Computed values

1. CaMnCr₂O₆ (space group Amm2): r2SCAN+U heat of formation -2.48 eV/atom
2. Gd₂CF₂ (space group P-3m1): r2SCAN heat of formation -2.59 eV/atom
3. Rb₃Au₂Cl (space group Cmcm): r2SCAN+rVV10 heat of formation -0.89 eV/atom
4. Sr3SnTeS7 (space group P63): r2SCANh heat of formation -1.39 eV/atom